At the r2SCAN+rVV10 level, orthorhombic YCuSnTe3 (space group Cmcm) shows a tellurium 5s occupation number per atom of 1.8, a mean energy of the filled tellurium 5s states measured from the valence band edge of -11.25 eV, a tellurium 5p occupation number per atom of 4.6 and a mean energy of the filled tellurium 5p states measured from the valence band edge of -2.71 eV.
According to r2SCAN+rVV10, NaBa4P3O (space group I4/mcm) has a barium 5p occupation number per atom of 5.9, a mean energy of the filled barium 5p states measured from the valence band edge of -12.87 eV, a phosphorus 3p occupation number per atom of 4.5, a mean energy of the filled phosphorus 3p states measured from the valence band edge of -1.46 eV, an oxygen 2p occupation number per atom of 5.2 and a mean energy of the filled oxygen 2p states measured from the valence band edge of -2.62 eV.
According to r2SCAN, Ca2Ir2InSn3 (space group Cm) has an iridium 5d occupation number per atom of 8.3, an Ir 5d-band center vs. E_F (occupied states) of -2.52 eV, an indium 5s occupation number per atom of 1.3, an In 5s-band center vs. E_F (occupied states) of -5.80 eV, an indium 5p occupation number per atom of 2.4 and an In 5p-band center vs. E_F (occupied states) of -3.00 eV.
According to r2SCAN, rhombohedral Ag6ClF7 (space group R3) has a silver 4d occupation number per atom of 9.7, a mean energy of the filled silver 4d states measured from the valence band edge of -1.82 eV, a chlorine 3p occupation number per atom of 5.4, a mean energy of the filled chlorine 3p states measured from the valence band edge of -4.38 eV, a fluorine 2p occupation number per atom of 5.7 and a mean energy of the filled fluorine 2p states measured from the valence band edge of -3.60 eV.